Simulation summary

Compound & Space group & Case & Functional & Result & lab value \\
\hline
LaPt3Sn & P4mm & neutral La vacancy, 30-atom cell, from the pure elements & r²SCAN & defect formation enthalpy ΔH$_{f}$ 4.71 eV & - \\
(10$\bar{1}$0)-oriented CoPt surface & P$\bar{3}$m1 & t$_{film}$ = 6.9 Å & HSE & calculated band gap 0.00 eV & bulk CoPt (P4/mmm): band gap = 0 eV (metallic, no gap) \\
MnPt$_{2}$Se$_{6}$ & - & atomically thin sheet & sX-LDA & largest atomic spin magnetic moment 4.391 μB & - \\
C$_{4}$O$_{3}$Ti$_{8}$ & C2/m & neutral C self-interstitial (C$_{i}$), 30 atoms/cell & r²SCAN & density of states N(E) averaged over approximately E$_{F}$ ± 0.4 eV 0.356 states/eV per atom & - \\